Task: estimate the HSE06 at r²SCAN's lattice result for a complex of substitutional Bi and substitutional N in diamond cubic Si (defect charge 0, point group C3v).
Answer: mean N–Si distance over 3 neighbors of the defect N atom in a 64-site cell with one k-point 1.842 Å